{"formula": "hydroxylated α-cristobalite SiO₂(101) (single silanols, 4.9 OH/nm²)", "case": "O atom (bonded to C and Nb; one of 5 alike) of intact adsorbed Nb(OEt)5, at a coverage of 0.61/nm²", "xc": "r²SCAN on r²SCAN+rVV10 geometries", "ground-state QTAIM charge of O [e]": -1.17, "q_Bader(O) with the core hole (hole charge included) [e]": -0.71, "adsorbate Bader electron gain in the core-hole state (overstates charge transfer)": 0.07, "range of initial-state O 1s core-level shifts among like atoms (max − min) [eV]": 0.44}
{"formula": "InGaZnO4", "sg": "P2/m", "case": "interstitial O, Ga and Zn ordered in rows, charge -2", "xc": "r2SCAN", "q_Bader(O) for one atom 0.0 Å from the defect center [e]": -1.28, "q_Bader(Ga) for one atom 1.9 Å from the defect center [e]": 1.91, "q_Bader(Zn) for one atom 2.0 Å from the defect center [e]": 1.33, "q_Bader(Zn) for one atom 2.1 Å from the defect center [e]": 1.36, "q_Bader(Zn) for one atom 2.2 Å from the defect center [e]": 1.36, "2-atom average of the O net atomic charge (Bader) at 2.4 Å from the defect center [e]": -1.31}
{"formula": "baddeleyite-type hafnium(IV) oxide", "case": "pair made of the fluorine interstitial and aluminum incorporated on the hafnium sublattice, charge state -2, at the O site coordinated by 3 Hf at 2.04–2.14 Å", "xc": "r2SCAN", "q_Bader(O) for one atom 2.9 Å from the defect center [e]": -1.31, "q_Bader(O) for one atom 3.1 Å from the defect center [e]": -1.33, "2-atom average of the O net atomic charge (Bader) at 3.2 Å from the defect center [e]": -1.28, "q_Bader(Hf) for one atom 3.5 Å from the defect center [e]": 2.67, "q_Bader(O) for one atom 3.5 Å from the defect center [e]": -1.28, "Bader charge of one O atom 3.7 Å from the defect center (lower value of the 2 types at that distance) [e]": -1.46}
{"formula": "amorphous Al2O3 with 7.2 OH per nm²", "case": "surface O atom (bonded to H and 2 Al; donating an H bond to O; 2.5 Å below the adsorbate-free surface's top heavy atom) beside intact adsorbed SiHCl3, coverage 0.90 per nm²", "xc": "r²SCAN on r²SCAN+rVV10 geometries", "remark": "one small patch, and a learned potential made the glass; the surface is metastable, as it has a lower form; at best metastable, as a reacted form is lower; a bond of the surface opens", "ground-state QTAIM charge of O [e]": -1.56, "q_Bader(O) with the core hole (hole charge included) [e]": -0.92}
{"formula": "O-precovered Ru(0001) (0.25 ML, hcp sites, 2×2)", "case": "surface O atom (bonded to Ru, and to Ti of the adsorbate; 0.8 Å above the adsorbate-free surface's top heavy atom) beside intact adsorbed TiCl4, at a coverage of 0.99/nm²", "xc": "r²SCAN on r²SCAN+rVV10 geometries", "remark": "partly dissociated, with a bond stretched by over 18%; at best metastable, as a reacted form is lower; a bond of the surface opens", "ground-state QTAIM charge of O [e]": -0.92, "q_Bader(O) with the core hole (hole charge included) [e]": -0.65}
{"formula": "sinoite (disilicon dinitride oxide)", "case": "pair made of the hydrogen interstitial and antisite oxygen on the nitrogen sublattice, in the q = 0 charge state", "xc": "r2SCAN", "q_Bader(O) for one atom 4.1 Å from the defect center [e]": -1.64, "q_Bader(O) for one atom 4.3 Å from the defect center [e]": -1.64, "q_Bader(N) for one atom 4.6 Å from the defect center [e]": -2.31, "q_Bader(N) for one atom 4.7 Å from the defect center [e]": -2.31, "q_Bader(Si) for one atom 5.1 Å from the defect center [e]": 3.13}
{"formula": "bare Si(100) p(2×2) surface with tilted dimers", "case": "O atom (in ClMoO2; bonded to Mo) of the adsorbed product of the step MoO2Cl2 → MoO2Cl* + Cl*, at a coverage of 0.85/nm²", "xc": "r²SCAN on r²SCAN+rVV10 geometries", "remark": "the product may have lower forms; less sure, as electrons probably drifted into a level that the hole pulls down", "q_Bader(O) with the core hole (hole charge included) [e]": -0.51, "adsorbate Bader electron gain in the core-hole state (overstates charge transfer)": 0.63}
{"formula": "HfZrO4", "sg": "Pc", "case": "Y on Zr's site next to interstitial H, polar orthorhombic phase, Hf and Zr in alternate (001) planes, charge 0, atom: O with 1 Hf at 2.06 Å, 1 Zr at 2.08 Å and 1 Y at 2.15 Å, 2.1 Å from the defect", "xc": "r2SCAN", "O Bader charge q (ground state) [e]": -1.34, "change in O Bader charge relative to the perfect crystal [e]": -0.02}
{"formula": "Mo(110), with half a layer of O in threefold hollows (2×1)", "case": "O atom (bonded to C, and to 2 Mo of the surface; O-C 1.19 Å, O-surface Mo 2.36 to 2.58 Å) of intact adsorbed W(CO)6, coverage 0.89 per nm²", "xc": "r²SCAN on r²SCAN+rVV10 geometries", "remark": "at best metastable, as a reacted form is lower", "ground-state QTAIM charge of O [e]": -1.24, "q_Bader(O) with the core hole (hole charge included) [e]": -0.80, "adsorbate Bader electron gain in the core-hole state (overstates charge transfer)": 0.70}
{"formula": "bare W(110)", "case": "O atom (in C8H10O2Ru; bonded to C, and to W of the surface) of reacted tricarbonyl(2,3-dimethylbutadiene)ruthenium (split into C8H10O2Ru (on W) and CO (on W)), coverage 0.88 per nm²", "xc": "r²SCAN on r²SCAN+rVV10 geometries", "remark": "other products may be lower", "ground-state QTAIM charge of O [e]": -1.15, "q_Bader(O) with the core hole (hole charge included) [e]": -0.76, "adsorbate Bader electron gain in the core-hole state (overstates charge transfer)": 0.83}
{"formula": "rhombohedral lanthanum aluminium oxide", "case": "hydrogen interstitial, charge +1, atom: O with 1 H at 0.98 Å, 2 Al at 1.97 to 2.07 Å and 4 La at 2.56 to 3.01 Å, 1.0 Å from the defect", "xc": "r2SCAN", "O Bader charge q (ground state) [e]": -1.48, "change in O Bader charge relative to the perfect crystal [e]": 0.07}
{"formula": "zincite (zinc monoxide)", "case": "pair made of an oxygen-site vacancy and lithium incorporated on the zinc sublattice, in the q = +1 charge state", "xc": "r2SCAN", "q_Bader(O) for one atom 3.4 Å from the defect center [e]": -1.26, "2-atom average of the O net atomic charge (Bader) at 3.5 Å from the defect center [e]": -1.26, "2-atom average of the Zn net atomic charge (Bader) at 3.7 Å from the defect center [e]": 1.27, "2-atom average of the Zn net atomic charge (Bader) at 3.9 Å from the defect center [e]": 1.27, "2-atom average of the O net atomic charge (Bader) at 4.3 Å from the defect center [e]": -1.26}
{"formula": "hydroxylated monoclinic ZrO2(-111), with 4.5 bridging OH per nm²", "case": "O atom (in CH3O3S; bonded to S, and to Zr of the surface; one of 3 alike) of the adsorbed product of the step OH* + MeSO3H → O3SMe* + H2O, coverage 0.75 per nm²", "xc": "r²SCAN on r²SCAN+rVV10 geometries", "remark": "the product may have lower forms", "ground-state QTAIM charge of O [e]": -1.37, "q_Bader(O) with the core hole (hole charge included) [e]": -0.78, "adsorbate Bader electron gain in the core-hole state (overstates charge transfer)": 0.17, "range of initial-state O 1s core-level shifts among like atoms (max − min) [eV]": 0.24}
{"formula": "bare NiSi (010) substrate (Pnma axes, b < a, c)", "case": "O atom (bonded to 2 H, and to Si of the surface) of intact adsorbed H2O, at a coverage of 0.89/nm²", "xc": "r²SCAN on r²SCAN+rVV10 geometries", "remark": "the thin slab distorts; the surface is metastable, as it has a lower form", "ground-state QTAIM charge of O [e]": -1.41, "q_Bader(O) with the core hole (hole charge included) [e]": -1.01, "adsorbate Bader electron gain in the core-hole state (overstates charge transfer)": 0.59}
{"formula": "bare NiAl(110)", "case": "O atom (bonded to C; one of 4 alike) of intact adsorbed Cr(CO)6, coverage 1.08 per nm²", "xc": "r²SCAN on r²SCAN+rVV10 geometries", "remark": "at best metastable, as a reacted form is lower", "ground-state QTAIM charge of O [e]": -1.13}
{"formula": "bare C54-TiSi2(001)", "case": "O atom (bonded to N, and to Ti of the surface) of intact adsorbed NO, coverage 0.64 per nm²", "xc": "r²SCAN on r²SCAN+rVV10 geometries", "remark": "the thin slab distorts; the surface is metastable, as it has a lower form; at best metastable, as a reacted form is lower", "ground-state QTAIM charge of O [e]": -0.67, "q_Bader(O) with the core hole (hole charge included) [e]": -0.46, "adsorbate Bader electron gain in the core-hole state (overstates charge transfer)": 0.70}
{"formula": "uncovered (111) face of CoSi₂ with a terminal silicon–cobalt–silicon trilayer", "case": "O atom (in C2H3O; bonded to C, and to Si of the surface) of reacted acetic acid (split into C2H3O (on Co and Si) and OH (on Si)), at a coverage of 0.91/nm²", "xc": "r²SCAN on r²SCAN+rVV10 geometries", "remark": "other products may be lower", "ground-state QTAIM charge of O [e]": -1.33, "q_Bader(O) with the core hole (hole charge included) [e]": -0.83, "adsorbate Bader electron gain in the core-hole state (overstates charge transfer)": 0.70}
{"formula": "anatase titanium(IV) oxide", "sg": "I4₁/amd, tetragonal", "case": "pair made of yttrium incorporated on the titanium sublattice and fluorine incorporated on the oxygen sublattice, charge 0, atom: O with 2 Ti at 1.91 to 1.92 Å and 1 Y at 2.23 Å, 2.2 Å from the defect", "xc": "r2SCAN", "O Bader charge q (ground state) [e]": -1.20, "change in O Bader charge relative to the perfect crystal [e]": -0.04}
{"formula": "amorphous HfO₂ sandwiched between Ti₃AlC(001) electrodes", "case": "O atom (bonded to 4 Hf at 2.09 to 2.55 Å and 1 Ti at 2.42 Å; 2.4 Å into the amorphous HfO2 from the electrode's outer plane) in a stack", "xc": "r2SCAN", "remark": "one small model of the interface; the stack's own moments are left out", "ground-state QTAIM charge of O [e]": -1.44, "electron gain on the core-hole atom in bands within about 1 eV of the Fermi level": 0.01}
{"formula": "monoclinic gallium sesquioxide", "case": "pair made of an oxygen-site vacancy and magnesium incorporated on the gallium sublattice, charge state +1, O site with 4 Ga neighbours at 1.87–2.08 Å and Ga site with 6 O neighbours at 1.94–2.08 Å", "xc": "r2SCAN", "2-atom average of the O net atomic charge (Bader) at 2.1 Å from the defect center [e]": -1.34, "2-atom average of the O net atomic charge (Bader) at 2.2 Å from the defect center [e]": -1.35, "2-atom average of the Ga net atomic charge (Bader) at 2.7 Å from the defect center [e]": 1.94, "q_Bader(O) for one atom 2.9 Å from the defect center [e]": -1.29, "q_Bader(O) for one atom 3.0 Å from the defect center [e]": -1.35, "2-atom average of the Ga net atomic charge (Bader) at 3.2 Å from the defect center [e]": 1.99}
{"formula": "amorphous HfO2 and amorphous SiO2 between TiN(001) electrodes with 1.7 more O per nm²", "case": "O atom (bonded to 2 Si at 1.60 to 1.63 Å with an angle of 156°; 2.5 Å from the defect's centre; 4.5 Å into the amorphous SiO2 from the electrode's outer plane) at F on O's site (2.1 Å into the amorphous SiO2 from the electrode's outer plane) in a stack", "xc": "r2SCAN", "remark": "one small model of the interface", "ground-state QTAIM charge of O [e]": -1.68, "electron gain on the core-hole atom in bands within about 1 eV of the Fermi level": 0.00}
{"formula": "HfSiO4", "sg": "I41/amd", "case": "vacancy of Hf, charge 0, atom: O with 1 O at 1.49 Å and 1 Si at 1.70 Å, 1.9 Å from the defect", "xc": "r2SCAN", "O Bader charge q (ground state) [e]": -0.78, "change in O Bader charge relative to the perfect crystal [e]": 0.70}
{"formula": "cubic Y2O3", "sg": "Ia-3", "case": "Ge on Y's site, charge +1, on the Y site with 6 O at 2.25 to 2.33 Å", "xc": "r2SCAN", "4-atom average of the O net atomic charge (Bader) at 1.8 Å from the defect center [e]": -1.40, "2-atom average of the O net atomic charge (Bader) at 2.8 Å from the defect center [e]": -1.43, "2-atom average of the Y net atomic charge (Bader) at 3.6 Å from the defect center [e]": 2.20, "4-atom average of the Y net atomic charge (Bader) at 3.7 Å from the defect center [e]": 2.21, "4-atom average of the Y net atomic charge (Bader) at 3.8 Å from the defect center [e]": 2.21, "2-atom average of the Y net atomic charge (Bader) at 4.0 Å from the defect center [e]": 2.20}
{"formula": "bare Co(0001)", "case": "O atom (bonded to Mo, and to Co of the surface) of intact adsorbed MoO2Cl2, coverage 1.19 per nm²", "xc": "r²SCAN on r²SCAN+rVV10 geometries", "remark": "partly dissociated, with a bond stretched by over 18%; at best metastable, as a reacted form is lower", "ground-state QTAIM charge of O [e]": -0.89, "q_Bader(O) with the core hole (hole charge included) [e]": -0.66, "adsorbate Bader electron gain in the core-hole state (overstates charge transfer)": 0.89}